{"formula": "wurtzite GaN", "sg": "P63mc", "case": "Si on Ga's site next to a vacancy of Ga, charge -1, spin 1/2, about C1 symmetry, nucleus: Ga with 4 N at 1.92 to 1.96 Å, 1.92 Å from the atom with the most spin, the higher in isotropic coupling's size of 2 such", "xc": "PBEsol on HSE06 geometries", "quadrupole coupling eQVzz/h of ⁶⁹Ga [MHz]": 12.2, "net spin on the atom (in its Voronoi cell) [electrons]": -0.001}